First-principles data

crystal & symmetry & case & functional & remark & total energy with respect to the P3-ordered phase [meV atom⁻¹] \\
\hline
GeSi3O8 & P312, No. 149 & P312 order with 50% unlike pairs & PBE & doubtful: it includes the strain energy of another functional's geometry & 0.079 \\
ZrTiSi2O8 & P321, No. 150 & P321 order with 0% unlike pairs & PBEsol & doubtful: it includes the strain energy of another functional's geometry & 4.342 \\